{"formula": "UO₂F₂", "sg": "R3̄m, rhombohedral", "case": "mobile holes (h⁺)", "xc": "HSE06+SOC", "Seebeck coefficient at 600 K (doping 1e+18 per cm³) [μV/K]": 755, "Seebeck coefficient at 600 K (doping 1e+19 per cm³) [μV/K]": 556, "Seebeck coefficient at 600 K (doping 1e+20 per cm³) [μV/K]": 359, "Seebeck coefficient at 600 K (doping 1e+21 per cm³) [μV/K]": 174}
{"formula": "TiDyO₃Cl", "sg": "C2/m, monoclinic", "case": "mobile holes (h⁺)", "xc": "HSE", "Seebeck coefficient at 600 K (doping 1e+18 per cm³) [μV/K]": 772, "Seebeck coefficient at 600 K (doping 1e+19 per cm³) [μV/K]": 574, "Seebeck coefficient at 600 K (doping 1e+20 per cm³) [μV/K]": 375, "Seebeck coefficient at 600 K (doping 1e+21 per cm³) [μV/K]": 179}
{"formula": "ZnBaSiO₄", "sg": "P6₃, hexagonal", "case": "mobile holes (h⁺)", "xc": "r2SCAN+SOC", "remark": "The holes are so heavy that they may hop rather than move in bands, which the calculation assumes", "Seebeck coefficient at 600 K (doping 1e+18 per cm³) [μV/K]": 836, "Seebeck coefficient at 600 K (doping 1e+19 per cm³) [μV/K]": 638, "Seebeck coefficient at 600 K (doping 1e+20 per cm³) [μV/K]": 440, "Seebeck coefficient at 600 K (doping 1e+21 per cm³) [μV/K]": 246}
{"formula": "rhombohedral NdOF", "case": "mobile holes (h⁺)", "xc": "HSE", "Seebeck coefficient at 600 K (doping 1e+18 per cm³) [μV/K]": 767, "Seebeck coefficient at 600 K (doping 1e+19 per cm³) [μV/K]": 569, "Seebeck coefficient at 600 K (doping 1e+20 per cm³) [μV/K]": 370, "Seebeck coefficient at 600 K (doping 1e+21 per cm³) [μV/K]": 173}